First-principles data

Calculations on a Ga atom (bonded to 5 O and 1 H; to 6 O without the defect; 2.07 Å from the defect) at an O vacancy holding one H (charge -1; as H on metal; the missing O was bonded to 2 In, 1 Ga and 1 Zn; nearest metals Zn at 1.6 Å, Ga at 2.2 Å, In at 2.4 Å, Ga at 3.1 Å and In at 3.3 Å) in a-InGaZnO₄ with LAK on r2SCAN geometries (remark: such values missed their lab check; a learned potential made the glass; metals trap two of the electrons, and in HSE06 such forms are almost never as stable as charge +1) yield a quadrupole interaction constant C_Q of the ⁷¹Ga nucleus of 19.6 MHz.